Simulation summary

PET-MAD-S 1.6 (machine-learned potential) gives the (100) MgLaPdSi₂ surface [I4̄m2, no. 119] (thickness t = 6.3 Å) a specific surface energy of 1.45 J/m2.
GGA-PBEsol gives the (010) TiMoTaC₃ surface [C2/m, no. 12] (thickness t = 4.6 Å) a specific surface energy of 3.64 J/m2.
PET-OMat-S (machine-learned potential) gives the (110) surface of TiPdNiSn [F-43m] (11.0 Å film) a specific surface energy of 1.20 J/m2.
r²SCAN predicts that the (101) gamma-zirconium monohydride surface (thickness t = 5.4 Å) has a specific surface energy of 1.65 J/m2.
PET-MAD-S 1.6 (machine-learned potential) predicts that the (010) surface of K2ZrF6 [C2/c] (11.4 Å film) has a specific surface energy of 0.39 J/m2.
r²SCAN predicts that the (110) HfCoNiIn surface [F4̄3m, no. 216] (thickness t = 4.4 Å) (remark: doubtful) has a specific surface energy of 1.83 J/m2.
MACE-MPA-0 (machine-learned potential) gives the (001) surface of CrB4 [Pnnm] (7.1 Å film) a specific surface energy of 2.77 J/m2.
SevenNet-0 (machine-learned potential) predicts that the (110) surface of TiNbCN [I41md] (6.1 Å film) has a specific surface energy of 2.46 J/m2.